First-principles data

rev-vdW-DF2 gives Al(Me-amd)I2/NiAl(110) (Al/Ni termination) (Me-amd: N,N'-dimethylacetamidinate) (remark: this method missed its lab check; some starts fell apart, so it may be short-lived) an E_ads (negative if bound) of -1.76 eV and a formation energy w.r.t. Al(s) + CH₄(g) + NH₃(g) + HI(g) + H₂(g) of -0.57 eV.
r²SCAN+rVV10 gives Si₂H₆ adsorbed on the hydroxylated monoclinic HfO₂ (-111) surface (2.3 terminal OH/nm² and 2.3 bridging OH/nm²) (coverage 0.76 per nm², intact) (remark: not checked against measurements) an adsorption energy E_ads (negative = exothermic) of -0.75 eV.
rev-vdW-DF2//r²SCAN+rVV10 predicts that N₂ on clean Si₀.₅Ge₀.₅(100)-p(2×2) with buckled dimers (coverage 0.82 per nm², intact) (remark: the same calculation in r2SCAN+rVV10 missed its lab check; one random arrangement of the alloy) has an adsorption energy E_ads (negative = exothermic) of -0.17 eV.
rev-vdW-DF2//r²SCAN+rVV10 predicts that HCl on low-cristobalite SiO₂(101) with OSiMe3 and OH densities of 2.4 and 2.4 per nm², respectively (coverage 0.61 per nm², intact) (remark: not checked against measurements; distant slab atoms move, so it may depend on the cell's size; one of several forms of this termination) has an adsorption energy E_ads (negative = exothermic) of -0.48 eV.
RPBE//rev-vdW-DF2 predicts that CH₃OH adsorbed on the Si-terminated Mo₅Si₃(110) surface (remark: the same calculation in rev-vdW-DF2 missed its lab check) has an E_ads (negative if bound) of 0.06 eV and a ΔE_f (vs. CH₄(g), H₂O(g), H₂(g)) of 1.34 eV.
rev-vdW-DF2//r²SCAN+rVV10 gives the CO adsorption complex on OH-covered amorphous InGaZnO₄, with 6.9 OH groups/nm² (coverage 0.86 per nm², intact) (remark: not checked against measurements; one small patch, and a learned potential made the glass; the surface is metastable, as it has a lower form; at best metastable, as a reacted form is lower in r2SCAN+rVV10; a bond of the surface opens) an adsorption energy E_ads (negative = exothermic) of -0.42 eV.
ωB97M-V//r²SCAN+rVV10 gives PH₃ on the AlN(0001) surface with 3/4 ML NH₂ and 1/4 ML NH₃ on the top Al atoms (coverage 1.00 per nm², intact) (remark: not checked against measurements; the slab has an unscreened polarization field) an adsorption energy E_ads (negative = exothermic) of -0.24 eV.
RPBE-D3//r²SCAN+rVV10 predicts that XeF2 adsorbed on Si(100)-(2×1), with one H on each dimer atom (coverage 0.85 per nm², intact) (remark: not checked against measurements; at best metastable, as a reacted form is lower in r2SCAN+rVV10) has an adsorption energy E_ads (negative = exothermic) of -0.21 eV.